Simulation summary

MACE-MPA-0 (machine-learned potential) run on triclinic AlInO₈Os₂ [P1̄, #2] finished: G_VRH = 77.54 GPa, VRH-averaged elastic modulus E = 204.4 GPa, maximum phonon frequency at Γ (simulation cell) = 670.2 1/cm, energy of mixing ΔE_mix (reference states: OsAlO₄ and OsInO₄, both in space group P21/c) = 27.85 meV per atom, Poisson's ratio from the Hill-averaged bulk and shear moduli = 0.318, polycrystalline P-wave velocity = 5.993 km/s
PBEsol run on Ca3RhZn3 [P-1], La substituting for Ca (8-fold site), 1 in 12 finished: a = 4.078 angstrom, cell parameter along the b axis = 5.760 angstrom, c-axis length = 14.71 angstrom, mean dopant-site bond length (CN = 8) = 3.100 angstrom, relative change in volume per atom = 0.404 %